Q: What does SevenNet-0 (machine-learned potential) give for tetragonal IrFe6V (P4/mmm, no. 123)?
A: The E_f is -0.15 eV/atom.

Task: estimate the DFT-r2SCAN result for TiWAlC (P-3m1).
Answer: E_f -0.44 eV/atom

Task: estimate the SevenNet-0 (machine-learned potential) result for cubic BiCs2F6 (Fm-3m, no. 225).
Answer: E_f -2.47 eV/atom

Task: estimate the mBEEF result for monoclinic KRb2I3Br6 (C2/m, no. 12) (remark: doubtful: it includes the strain energy of another functional's geometry).
Answer: E_f -1.16 eV/atom